ZnInGaO4 (IGZO) (R3m, #160), In-site Sn, ordered structure, +1 charge state by DFT-r2SCAN -> on-site force constant of Sn along the softest direction 17.0 eV/Å², on-site force constant of Sn along the intermediate principal axis 27.4 eV/Å², largest eigenvalue of the on-site force-constant matrix of Sn 27.4 eV/Å²
zinc-blende GaP (F-43m), Sn on Ga's site, charge +1 by DFT-PBEsol -> isotropic on-site force constant of Sn 12.2 eV/Å²